{"compound": "Cu2Ge3O8", "space_group": "C2/m", "method": "r2SCAN and HSE06", "position of the strongest infrared absorption band [cm^-1]": 446, "integrated intensity of the strongest infrared absorption band [km/mol]": 2636, "total infrared intensity [km/mol]": 8437, "highest polar longitudinal optical phonon frequency [cm^-1]": 749}
{"compound": "Sr2MgBiP", "space_group": "Cmc21", "method": "r2SCAN+rVV10 and r2SCAN", "position of the strongest infrared absorption band [cm^-1]": 194, "integrated intensity of the strongest infrared absorption band [km/mol]": 436, "total infrared intensity [km/mol]": 1906, "highest polar longitudinal optical phonon frequency [cm^-1]": 298}
{"compound": "K2MgB4N4H20", "space_group": "I41/a", "method": "r²SCAN", "position of the strongest infrared absorption band [cm^-1]": 2322, "integrated intensity of the strongest infrared absorption band [km/mol]": 2795, "total infrared intensity [km/mol]": 11698, "highest polar longitudinal optical phonon frequency [cm^-1]": 3499}
{"compound": "CrSrF4", "space_group": "I4/mcm", "method": "r2SCAN+U and HSE06", "position of the strongest infrared absorption band [cm^-1]": 467, "integrated intensity of the strongest infrared absorption band [km/mol]": 363, "total infrared intensity [km/mol]": 1340, "highest polar longitudinal optical phonon frequency [cm^-1]": 570}
{"compound": "C4H7ClN2Na2O4S", "space_group": "Imma", "method": "r2SCAN+rVV10 and r2SCAN", "position of the strongest infrared absorption band [cm^-1]": 3294, "integrated intensity of the strongest infrared absorption band [km/mol]": 2751, "total infrared intensity [km/mol]": 16817, "highest polar longitudinal optical phonon frequency [cm^-1]": 3588}
{"compound": "AlGaCu2O4", "space_group": "P-3m1", "method": "r²SCAN", "position of the strongest infrared absorption band [cm^-1]": 468, "integrated intensity of the strongest infrared absorption band [km/mol]": 1919, "total infrared intensity [km/mol]": 4762, "highest polar longitudinal optical phonon frequency [cm^-1]": 849}
{"compound": "La2CoAlO6", "space_group": "R-3", "method": "r2SCAN+U", "position of the strongest infrared absorption band [cm^-1]": 407, "integrated intensity of the strongest infrared absorption band [km/mol]": 3027, "total infrared intensity [km/mol]": 9296, "highest polar longitudinal optical phonon frequency [cm^-1]": 719}
{"compound": "C8H14O12Sr2", "space_group": "P2_1/c", "method": "r2SCAN+rVV10 and r2SCAN", "position of the strongest infrared absorption band [cm^-1]": 3228, "integrated intensity of the strongest infrared absorption band [km/mol]": 3722, "total infrared intensity [km/mol]": 20288, "highest polar longitudinal optical phonon frequency [cm^-1]": 3639}
{"compound": "MoNdBa2O6", "space_group": "P-1", "method": "r2SCAN+U and HSE06", "position of the strongest infrared absorption band [cm^-1]": 516, "integrated intensity of the strongest infrared absorption band [km/mol]": 2401, "total infrared intensity [km/mol]": 13356, "highest polar longitudinal optical phonon frequency [cm^-1]": 733}
{"compound": "Pd4Ti3Sb4", "space_group": "I-42m", "method": "r²SCAN", "position of the strongest infrared absorption band [cm^-1]": 229, "integrated intensity of the strongest infrared absorption band [km/mol]": 1341, "total infrared intensity [km/mol]": 2559, "highest polar longitudinal optical phonon frequency [cm^-1]": 253}
{"compound": "Co2O(PO4)", "space_group": "C2/c", "method": "r2SCAN+U and HSE06", "position of the strongest infrared absorption band [cm^-1]": 552, "integrated intensity of the strongest infrared absorption band [km/mol]": 1927, "total infrared intensity [km/mol]": 8889, "highest polar longitudinal optical phonon frequency [cm^-1]": 1138}
{"compound": "antiperovskite BiSr3N", "method": "r2SCAN+rVV10 and r2SCAN", "position of the strongest infrared absorption band [cm^-1]": 242, "integrated intensity of the strongest infrared absorption band [km/mol]": 4400, "total infrared intensity [km/mol]": 4849, "highest polar longitudinal optical phonon frequency [cm^-1]": 345}
{"compound": "Sn2CaF6", "space_group": "P-1", "method": "r2SCAN+rVV10 and r2SCAN", "position of the strongest infrared absorption band [cm^-1]": 440, "integrated intensity of the strongest infrared absorption band [km/mol]": 373, "total infrared intensity [km/mol]": 3300, "highest polar longitudinal optical phonon frequency [cm^-1]": 523}
{"compound": "YBiOS2", "space_group": "P4/nmm", "method": "r2SCAN+rVV10 and r2SCAN", "position of the strongest infrared absorption band [cm^-1]": 82, "integrated intensity of the strongest infrared absorption band [km/mol]": 2742, "total infrared intensity [km/mol]": 6039, "highest polar longitudinal optical phonon frequency [cm^-1]": 576}
{"compound": "Hf2ON2", "space_group": "I4/mmm", "method": "r²SCAN", "position of the strongest infrared absorption band [cm^-1]": 441, "integrated intensity of the strongest infrared absorption band [km/mol]": 6322, "total infrared intensity [km/mol]": 8395, "highest polar longitudinal optical phonon frequency [cm^-1]": 952}
{"compound": "MnCaBaTe3", "space_group": "Cmcm", "method": "r2SCAN+rVV10 and PBEsol+U", "position of the strongest infrared absorption band [cm^-1]": 156, "integrated intensity of the strongest infrared absorption band [km/mol]": 275, "total infrared intensity [km/mol]": 987, "highest polar longitudinal optical phonon frequency [cm^-1]": 224}
{"compound": "Mo3Te4Se2", "space_group": "P-6m2", "method": "r2SCAN+rVV10 and r2SCAN", "position of the strongest infrared absorption band [cm^-1]": 241, "integrated intensity of the strongest infrared absorption band [km/mol]": 567, "total infrared intensity [km/mol]": 678, "highest polar longitudinal optical phonon frequency [cm^-1]": 337}
{"compound": "NaCaSiO4H", "space_group": "P2_1", "method": "r²SCAN", "position of the strongest infrared absorption band [cm^-1]": 2546, "integrated intensity of the strongest infrared absorption band [km/mol]": 2479, "total infrared intensity [km/mol]": 7353, "highest polar longitudinal optical phonon frequency [cm^-1]": 2647}
{"compound": "ZrCuSiAs-type ZnLaAsO", "space_group": "P4/nmm", "method": "r²SCAN", "position of the strongest infrared absorption band [cm^-1]": 296, "integrated intensity of the strongest infrared absorption band [km/mol]": 1463, "total infrared intensity [km/mol]": 3262, "highest polar longitudinal optical phonon frequency [cm^-1]": 531}
{"compound": "CuCaF6", "space_group": "P-1", "method": "r2SCAN and HSE06", "position of the strongest infrared absorption band [cm^-1]": 451, "integrated intensity of the strongest infrared absorption band [km/mol]": 442, "total infrared intensity [km/mol]": 1813, "highest polar longitudinal optical phonon frequency [cm^-1]": 695}
{"compound": "Ho2Se3", "space_group": "Fddd", "method": "r2SCAN+rVV10 and r2SCAN", "position of the strongest infrared absorption band [cm^-1]": 139, "integrated intensity of the strongest infrared absorption band [km/mol]": 192, "total infrared intensity [km/mol]": 1363, "highest polar longitudinal optical phonon frequency [cm^-1]": 223}
{"compound": "Cd2SrAs2", "space_group": "P-3m1", "method": "r2SCAN+rVV10 and r2SCAN", "position of the strongest infrared absorption band [cm^-1]": 163, "integrated intensity of the strongest infrared absorption band [km/mol]": 883, "total infrared intensity [km/mol]": 1352, "highest polar longitudinal optical phonon frequency [cm^-1]": 204}
{"compound": "Ho2O6S", "space_group": "C2/c", "method": "r²SCAN", "position of the strongest infrared absorption band [cm^-1]": 1050, "integrated intensity of the strongest infrared absorption band [km/mol]": 961, "total infrared intensity [km/mol]": 6483, "highest polar longitudinal optical phonon frequency [cm^-1]": 1244}
{"compound": "Mo2CrInO8", "space_group": "P-3m1", "method": "r2SCAN+U and HSE06", "position of the strongest infrared absorption band [cm^-1]": 808, "integrated intensity of the strongest infrared absorption band [km/mol]": 7901, "total infrared intensity [km/mol]": 11780, "highest polar longitudinal optical phonon frequency [cm^-1]": 970}